We ran CCSD(T)//ωB97X-D3(BJ) on the SiF(NH2)2⁻ + F dissociation channel of electron attachment to an isolated SiF2(NH2)2 molecule (remark: not checked against measurements) and found that its thermochemical threshold energy at 0 K is 5.97 eV.
We ran RPBE on 5-atom Cu nucleus on a Ru(0001) substrate (minimum-energy configuration found, non-reacted with the surface) (remark: the same calculation in r2SCAN+rVV10 missed its lab check) and found that its binding energy per atom against isolated adatoms (positive if bound) is 0.20 eV, its energy to detach one atom as an isolated adatom is 0.32 eV, its energy per atom relative to the bulk metal is 0.05 eV, its binding energy per atom against free atoms (positive if bound) is 2.98 eV and its energy to split into adsorbed clusters of 3 and 2 atoms is 0.42 eV.
We ran CCSD(T)//ωB97X-D3(BJ) on the gas-phase dissociative ionization e⁻ + CF3CH2OH → CF3CHOH + H⁺ + 2 e⁻ (parent molecule: 2,2,2-trifluoroethanol) and found that its thermochemical threshold energy at 0 K is 17.71 eV.
We ran RPBE//rev-vdW-DF2 on iodine transfer from adsorbed SiClI to the Si-terminated TiSi(210) surface (b < c < a setting) to form adsorbed SiCl (remark: not checked against measurements) and found that its reaction energy (each species adsorbed separately) is 0.14 eV.
We ran rev-vdW-DF2 on an adlayer of vtms on Cu(111) (0.9 nm² cell, vtms: vinyltrimethylsilane, SiC5H12) (remark: not checked against measurements) and found that its mean adsorption energy per adsorbate (negative if bound) (1.1 per nm²) is -0.59 eV and its mean adsorption energy per adsorbate (negative if bound) (2.2 per nm²) is -0.61 eV.
We ran r²SCAN+rVV10 on perovskite CaTiO3 with 6 La for Ca and 6 Al for Ti in 8 formula units (one quasi-random cell, stress-free, space group Amm2, pseudocubic axes a ≤ b ≤ c) (remark: not checked against measurements; includes local shifts around the defects) and found that its mean polar displacement of Ti along a is 0.000 Å, its mean polar displacement of Ti along b is 0.059 Å, its mean polar displacement of Ti along c is 0.059 Å and its ionic polarization from formal charges is 0.6 μC/cm².
We ran r²SCAN ΔSCF on r²SCAN+rVV10 geometries on a Zr atom (bonded to 4 Cl, and to 2 Si and 3 Ni of the surface) of intact adsorbed ZrCl4 on bare (010) surface of NiSi (space group Pnma, b < a and b < c) (adsorption density 0.89 nm⁻²) (remark: not checked against measurements; the thin slab distorts; the surface is metastable, as it has a lower form; a bond of the surface opens; less sure for a transition metal in a compound) and found that its core-level Zr 3d5/2 binding-energy shift (relative to Zr bonded to 4 Cl in gaseous ZrCl4, after adding the adsorbate-free surface's work function) is -3.87 eV, its initial-state part of the Zr 3d5/2 shift (relative to Zr bonded to 4 Cl in gaseous ZrCl4, after adding the adsorbate-free surface's work function) is -0.50 eV and its final-state (screening) part of the Zr 3d5/2 shift (relative to Zr bonded to 4 Cl in gaseous ZrCl4, after adding the adsorbate-free surface's work function) is -3.37 eV.
We ran ωB97M-V//PBE0-D3(BJ) on the gas-phase reaction Ti(C5Me5)(OiPr)3 → Ti(C5Me5)(OH)(OiPr)2 + propene (remark: not checked against measurements) and found that its activation enthalpy at 298 K (one step) is 250.6 kJ/mol, its Gibbs energy of activation at 298 K and 1 bar (one step) is 252 kJ/mol, its Gibbs energy of activation at 500 K and 1 bar (one step) is 252 kJ/mol and its Gibbs energy of activation at 700 K and 1 bar (one step) is 252 kJ/mol.
When nitrogen on a lattice site (NSi) in c-silicon (neutral, off-center N, 1 unpaired electron) is calculated with HSE (remark: from a small supercell, whose images affect the defect strongly), the on-site force constant of N (softest direction) is 5.4 eV/Å², the on-site force constant of N (intermediate direction) is 19.6 eV/Å² and the on-site force constant of N (stiffest direction) is 19.6 eV/Å².
We ran r²SCAN+rVV10 on a Pca2_1 HfO2 (111) slab in vacuum (5 cation layers) (4 adsorbed H2O per face in a 45 Å² cell, negative face given 1 H⁺ taken from the positive face, polar direction c) (remark: not checked against measurements) and found that its polar displacement in the film's middle as a share of the bulk's (along the bulk's direction) is 102 %, its polar displacement of the cations relative to the anions in the film's middle (in-plane magnitude) is 0.231 Å and its polar displacement of the cations relative to the anions in the film's middle (toward the positive face) is 0.179 Å.
We ran r²SCAN with semicore states on a Zn atom (bonded to 4 O at 1.93 to 2.00 Å) in InGaZnO4 quenched into the amorphous state at 270 K ps⁻¹ (pristine, quenched model 8) (remark: such values missed their lab check; a learned potential made the glass) and found that its quadrupole coupling C_Q of ⁶⁷Zn is 34.2 MHz.
We ran r²SCAN+rVV10 on Pca2₁ ZrO2 with 3.12% Ba on cation sites, compensated by vacancies on 1.56% of O sites ((111)-oriented film at 0% epitaxial strain, biaxial, one Zr31BaO63 special quasirandom structure, uniform switching in which polar layers become spacers and vice versa) (remark: this method missed its lab check; real films switch at far lower fields) and found that its intrinsic coercive field from the path's steepest slope (forward) is 9.8 MV/cm and its intrinsic coercive field from the path's steepest slope (backward) is 7.4 MV/cm.
When the aqueous GeH(GeH3)2-SiH3 + OH⁻ reaction (Ge–Si cleavage, SiGe cluster model) (extra explicit H2O: 3, etchant: 1 mol/L, pathway: direct, no adduct) is calculated with ωB97M-V/SMD//B3LYP-D4 (remark: this method missed its lab check; ωB97M-V's barriers for Ge and SiGe are far above those from measured etch rates), the gas-phase electronic part of the Gibbs energy barrier at 25 °C is 11.0 kJ/mol, the continuum solvation part of the Gibbs energy barrier at 25 °C is 63.5 kJ/mol, the zero-point part of the Gibbs energy barrier at 25 °C is -3.8 kJ/mol, the thermal enthalpy part of the Gibbs energy barrier at 25 °C is -0.7 kJ/mol and the entropic (-TΔS) part of the Gibbs energy barrier at 25 °C is 54.9 kJ/mol.
We ran detailed balance with unit sticking on r²SCAN+rVV10//rev-vdW-DF2 on the Al(N(CH3)2)2F adsorbate on the aluminum-terminated (110) face of gamma-TiAl (remark: the same calculation in rev-vdW-DF2 missed its lab check on binding energies; the slab's lower magnetic state isn't used) and found that its log10 of the desorption rate constant in s⁻¹ (200 °C) is -13.4, its log10 of the desorption rate constant in s⁻¹ (300 °C) is -7.6 and its log10 of the desorption rate constant in s⁻¹ (400 °C) is -3.6.
We ran r²SCAN+rVV10 on MoOCl4 on the (101) face of low-cristobalite SiO2 bearing 4.9 single silanol groups per nm² (adsorbed as the whole molecule, 0.61 per square nanometre) and found that its net Bader charge on the adsorbate is -0.01 e and its vacuum level shift on adsorption is 0.24 eV.
We ran PBEsol ΔSCF on r²SCAN+rVV10 geometries on a surface Mo atom (bonded to 10 Mo, and to Ru of the adsorbate; level with the adsorbate-free surface's top heavy atom; one of 2 alike) beside intact adsorbed Ru(EtCp)2 on pristine Mo(110) (adsorption density 0.89 nm⁻²) (remark: its lab check passed, but had no case like this; partly dissociated, with a bond stretched by over 18%) and found that its core-level Mo 3d5/2 binding energy (from the Fermi level, calibrated to one measured line) is 227.66 eV and its core-level Mo 3d5/2 binding-energy shift (relative to the substrate's own line) is -0.24 eV.
We ran binary-encounter-Bethe (BEB) theory on Hartree-Fock orbitals with an ωB97M-V threshold on gaseous Fe(CO)4(OH2) (name: aquatetracarbonyliron) (remark: not checked against measurements; its ionization threshold is unsure; Hartree-Fock's electronic state may differ from DFT's) and found that its electron-impact ionization rate coefficient (Maxwellian electrons, kT = 2 eV) is 4.1e-16 m³/s, its electron-impact ionization rate coefficient (Maxwellian electrons, kT = 3 eV) is 2.4e-15 m³/s, its electron-impact ionization rate coefficient (Maxwellian electrons, kT = 5 eV) is 1.4e-14 m³/s and its electron-impact ionization rate coefficient (Maxwellian electrons, kT = 10 eV) is 7.9e-14 m³/s.
We ran ωB97X-D3(BJ) on gaseous Ir(SiH3)(CO)2⁺ (doublet, cation of: dicarbonyl(silyl)iridium) and found that its Ir-Si distance is 2.372 Å, its Ir-C distance (center to ligand) is 1.975 Å, its C-Ir-C angle is 176 degrees and its C-Ir-Si angle is 88 degrees.
We ran ωB97M-V//ωB97X-D3(BJ) on gaseous HfCl(OMe) (name: chloro(methoxo)hafnium) (remark: the spin-orbit correction may lower a closed shell slightly too much) and found that its ground-state spin multiplicity is 1.
We ran PBE0-D3(BJ) on gaseous ZrH4 and found that its Zr-H distance (centre to ligand) is 1.843 Å, its intrinsic atomic orbital charge on the central Zr is 1.27 e and its Bader charge on the central Zr is 2.18 e.
When a free-standing (-111) film of 8 cation layers cut from monoclinic (P21/c) ZrO2 (bare) is calculated with PBEsol on r²SCAN+rVV10 geometries (remark: not checked against measurements), the surface energy (mean of both faces) is 1.08 J/m², the energy relative to the bulk monoclinic (P21/c) phase is 187.0 meV per cation and the magnitude of the difference between its faces' vacuum levels is 0.00 eV.
We ran HSE on F_i defect in amorphous Ga-Zn oxide, cation ratio Ga:Zn = 2:1 (fluoride site at q = -1, bond lengths F–Ga 1.91 Å and F–Zn 1.96 Å, EF at the CBM, referenced to ½F2) (remark: a learned potential made the glass; not checked against measurements; one site in one model) and found that its formation energy (charge -1) is -3.20 eV.
We ran ωB97M-V/SMD//B3LYP-D4 on the aqueous cleavage of the Si-Si bond of SiH(NH2)2-SiH3 (a cluster model of silicon-rich nitride) by HF2⁻ (3 further explicit waters, etchant at 1 mol/L, associative path) (remark: this method missed its lab check) and found that its Gibbs energy of the reactant complex relative to the separated reactants (25 °C) is 35.1 kJ/mol, its Gibbs energy of the first intermediate relative to the separated reactants (adduct, 25 °C) is -31.7 kJ/mol, its Gibbs energy of the second transition state relative to the separated reactants (Si-F forms, 25 °C) is 24.1 kJ/mol, its Gibbs energy of the second intermediate relative to the separated reactants (adduct, 25 °C) is -7.4 kJ/mol, its Gibbs energy of the third transition state relative to the separated reactants (Si-Si breaks, 25 °C) is 14.6 kJ/mol and its Gibbs energy of the third intermediate relative to the separated reactants (with the bond broken and a new group on the center, 25 °C) is -30.2 kJ/mol.
When C2H4* on Zn-precovered Ir(111), 9.7 Zn nm⁻² (surface cell area 1.03 nm²) is calculated with rev-vdW-DF2, the shortest bond from adsorbate C to surface Ir is 2.15 Å, the C-H bond length within the adsorbate is 1.10 Å and the C-C bond length within the adsorbate is 1.50 Å.
When C on O's site next to N on O's site in alpha-Al2O3 (space group R-3c) (charge +3, C1 symmetry) is calculated with PBEsol at r²SCAN's lattice, the bond length C-N (at the defect) is 1.297 Å.
We ran r²SCAN on O-deficient, Sb-doped monoclinic Hf0.5Zr0.5O2 (P21/c), 6.25% of cation sites holding Sb and 1.56% of O sites empty for charge neutrality (fully relaxed Hf15Zr15Sb2O63 supercell, one special quasi-random structure) (remark: not checked against measurements) and found that its mean optical permittivity is 4.82.
When a platinum-for-tin substitution (PtSn) in α-tin monoxide (space group P4/nmm, no. 129) (each chemical potential set to the energy per atom of the pure element) is calculated with HSE (remark: an unsure finite-size correction; a hybrid suits this metal reservoir poorly; not checked against measurements), the formation energy with Fermi level in mid gap is 2.31 eV, the most stable charge with Fermi level in mid gap is 0.00 e and the formation energy with Fermi level at valence band top (charge 0) is 2.31 eV.
We ran r²SCAN + T-matrix and Boltzmann transport on titanium on a lattice site (TiC) in cubic diamond (carbon) (uncharged defects, concentration 1×10^20 cm^-3) (remark: this method missed its lab check) and found that its mean phonon-defect scattering rate from the force-constant change alone (4 THz) is 0.33 ns⁻¹, its mean phonon-defect scattering rate from the force-constant change alone (6 THz) is 1.8 ns⁻¹, its mean phonon-defect scattering rate from the force-constant change alone (8 THz) is 6.2 ns⁻¹, its mean phonon-defect scattering rate from the force-constant change alone (12 THz) is 84 ns⁻¹, its mean phonon-defect scattering rate from the force-constant change alone (16 THz) is 190 ns⁻¹ and its mean phonon-defect scattering rate from the force-constant change alone (24 THz) is 120 ns⁻¹.
When (ethylcyclopentadienyl)(pyrrolyl)ruthenium adsorbed on Cu2O(100) with 5.6 bridging OH per nm² (a model of copper's native oxide) (1.43 nm² cell) is calculated with r²SCAN+rVV10 (remark: not checked against measurements), the molecular adsorption energy (negative if bound) is -1.17 eV.
We ran r²SCAN+rVV10 on the bcc W(110) / one sheet of graphene / fcc Cu(111) junction (bottom first, surface-cell ratio 7:9:9, strained no more than 2.6%, each crystal rotated 6° then 0° from the previous one measured between close-packed rows, zigzag rows of the sheet) (remark: an idealized interface) and found that its interlayer spacing (between the lower W and the graphene) is 2.38 Å and its shortest W-C distance (between the lower W and the graphene) is 2.24 Å.
We ran rev-vdW-DF2 on POF3_ads on rhodium (111) (remark: this method missed its lab check on binding energies; some starts fell apart, so it may be short-lived) and found that its harmonic free energy of adsorption at 10 Pa (200 °C) is 0.76 eV, its harmonic free energy of adsorption at 10 Pa (300 °C) is 1.01 eV and its harmonic free energy of adsorption at 10 Pa (400 °C) is 1.26 eV.
We ran r²SCAN+rVV10 on wurtzite-phase Al0.75Sc0.25N in which phosphorus occupies 2.08% of the anion positions (fully relaxed Al36Sc12PN47 supercell, one special quasi-random structure) (remark: this method missed its lab check) and found that its optical permittivity perpendicular to c is 4.89 and its optical permittivity along c is 5.16.